- Si [Fd-3m], C on Si's site at the perfect screw dislocation, Burgers vector 1/2⟨110⟩, line along ⟨110⟩, core structure: glide set, reconstructed with a double period, one defect per 15.4 Å of line: HSE06 on r²SCAN geometries (remark: the same calculation in r2SCAN missed its lab check) E$_b$ to the dislocation (E$_b$ > 0 attractive), E$_F$ − E$_{VBM}$ = 0.22 eV 0.29 eV, E$_b$ to the dislocation (E$_b$ > 0 attractive), E$_F$ − E$_{VBM}$ = 0.95 eV 0.29 eV
- Rh [Fm-3m], Y on Rh's site at the 1/2⟨110⟩ 60° dislocation, Burgers vector 1/2⟨110⟩, line along ⟨110⟩, glide plane (111), one defect per 8.0 Å of line: RPBE on PBEsol geometries (remark: the same calculation in r2SCAN missed its lab check in other metals) segregation energy to the dislocation, sign chosen so that positive means attraction 1.11 eV
- GaN [P6$_3$mc], V_N at the c-type threading screw dislocation, [0001] Burgers vector, [0001] line, energetically preferred core among those found, defect–defect distance along the line 10.4 Å: dielectric-dependent r²SCAN hybrid on r²SCAN geometries (remark: the same calculation in r2SCAN missed its lab check in Si) defect–dislocation binding energy for q = +1, positive for attraction 3.22 eV
- GaAs [F$\bar{4}$3m], interstitial Cu at the core of the 90° Shockley partial dislocation with Ga core atoms, Burgers vector 1/6⟨112⟩, line along ⟨110⟩, glide plane (111), core structure: glide set, with the double-period reconstruction, one defect per 16.0 Å of line: HSE06 on r²SCAN geometries (remark: the same calculation in r2SCAN missed its lab check in Si; includes the potential of a charged line, which depends on the cell) defect–dislocation binding energy for q = +1, positive for attraction 0.88 eV
- Mo [Im$\bar{3}$m], interstitial fluorine atom at the 1/2⟨111⟩ screw dislocation, Burgers vector b = 1/2⟨111⟩, ξ = ⟨111⟩, linear defect density of 1 per 8.1 Å: r²SCAN on PBEsol geometries (remark: this method missed its lab check in other metals) segregation energy to the dislocation, sign chosen so that positive means attraction 1.56 eV
- SiC [P6$_3$mc], boron on the carbon sublattice at a threading edge dislocation with b = 1/3⟨11-20⟩, 4H, Burgers vector b = 1/3⟨11-20⟩, dislocation line ∥ [0001], (1$\bar{1}$00) glide plane, most stable core found, one defect every 10.1 Å along the dislocation: DFT-r2SCAN (remark: this method missed its lab check in Si; may not be converged with the cell's size; a better reconstructed core would probably bind less) E$_b$ to the dislocation (E$_b$ > 0 attractive), E$_F$ − E$_{VBM}$ = 0.69 eV 4.01 eV, E$_b$ to the dislocation (E$_b$ > 0 attractive), E$_F$ − E$_{VBM}$ = 1.38 eV 3.06 eV
- Ru [P63/mmc], Mo on Ru's site at the prismatic ⟨a⟩ edge dislocation, Burgers vector 1/3⟨11-20⟩, line along [0001], glide plane (1-100), one defect per 8.5 Å of line: RPBE on PBEsol geometries (remark: the same calculation in r2SCAN missed its lab check in other metals) segregation energy to the dislocation, sign chosen so that positive means attraction 0.32 eV
- Al [Fm$\bar{3}$m], substitutional Pd on the Al site at the 1/2⟨110⟩ edge dislocation, Burgers vector b = 1/2⟨110⟩, ξ = ⟨112⟩, glide on (111), linear defect density of 1 per 9.8 Å: r²SCAN on PBEsol geometries (remark: this method missed its lab check) segregation energy to the dislocation, sign chosen so that positive means attraction 0.18 eV